formula & symmetry & system & functional & remark & result \\
\hline
hexagonal BBaFO$_{3}$Zn & No. 174 & Cl dopant on an O site & r2SCAN with HSE06 band edges & - & transition level ε(+/0) measured from the VBM 4.62 eV; transition level ε(+/0) measured down from the CBM 0.85 eV; transition level ε(0/−) measured from the VBM 4.86 eV; transition level ε(0/−) measured down from the CBM 0.61 eV \\
tetragonal Al$_{4}$C$_{2}$SSe & No. 82 & - & r²SCAN & - & minimum Al–C interatomic distance 1.96 Å; minimum Al–S interatomic distance 2.42 Å; minimum Al–Se interatomic distance 2.47 Å \\
rhombohedral CaO$_{6}$Sc$_{2}$Ti & No. 146 & Sc-on-Ti antisite defect & HSE & further charges may be stable & transition level ε(+/0) measured from the VBM 0.39 eV; transition level ε(+/0) measured down from the CBM 4.82 eV; transition level ε(0/−) measured from the VBM 0.74 eV; transition level ε(0/−) measured down from the CBM 4.47 eV \\
NaPr(SeO4)2 & P-1 & Na vacancy & r2SCAN with HSE06 band edges & further charges may be stable & PL band width W(300 K) for electron capture by the 0 state 0.74 eV \\
monoclinic manganese(II) arsenate (Mn$_{3}$(AsO$_{4}$)$_{2}$) & No. 14 & (011) slab, a half layer of O termination above Mn, a half layer of O and As & r2SCAN+U & - & computed E$_{g}$,surf 2.15 eV \\
Y2Se3 & Fddd & Se vacancy, site 16e at 0.37 0.12 0.12 & HSE & further charges may be stable & transition level ε(2+/+) measured from the VBM 1.54 eV; transition level ε(2+/+) measured down from the CBM 0.53 eV \\
monoclinic SbScSe$_{3}$ & No. 11 & Mg dopant on a Sc site & r2SCAN+rVV10 with HSE06 band edges & - & transition level ε(0/−) measured from the VBM 0.03 eV; transition level ε(0/−) measured down from the CBM 1.10 eV \\
orthorhombic C$_{10}$H$_{8}$N$_{6}$Se$_{2}$Zn & No. 64 & S dopant on a N site, 8f site at (0, 0.1, 0.86), in equilibrium with the host's decomposition products & r2SCAN+rVV10 with HSE06 band edges & - & defect formation energy at mid-gap 1.80 eV \\